H-transfer step from adsorbed MoHO2Br to the Mo(110) surface, MoHO2Br* → MoO2Br* + H*
functional: harmonic transition-state theory on optB88-vdW//rev-vdW-DF2
remark: the same calculation in rev-vdW-DF2 missed its lab check on barriers
log10 of the forward rate constant in s⁻¹ (200 °C): 8.9
log10 of the forward rate constant in s⁻¹ (300 °C): 9.7
log10 of the forward rate constant in s⁻¹ (400 °C): 10.2
log10 of the backward rate constant in s⁻¹ (300 °C, per site at unit coverages): 7.6

the reaction CH3CCHC(CH3)O* → CH3CCH* + CH3CO* on Si-terminated CoSi2(111)
functional: harmonic transition-state theory on r2SCAN+rVV10//rev-vdW-DF2
remark: the same calculation in rev-vdW-DF2 missed its lab check on barriers
log10 of the forward rate constant in s⁻¹ (200 °C): 9.0
log10 of the forward rate constant in s⁻¹ (300 °C): 9.6
log10 of the forward rate constant in s⁻¹ (400 °C): 10.0
log10 of the backward rate constant in s⁻¹ (300 °C, per site at unit coverages): 5.0